Calculated properties

1. Y3CuZn2(101) surface (P4/mmm), 13.2-Å-thick slab: r²SCAN theoretical VBM–CBM gap 0.00 eV
2. hexagonal perovskite Ba5Ta4O15, Na dopant on a Ba site (site 1 of 3), 1 out of 5: AM05 (remark: doubtful: the moment doesn't fit the electron count, so bands are partly filled on this k-mesh) net magnetic moment of the simulation cell (spin only) 0.518 μB, largest on-site spin moment 0.042 μB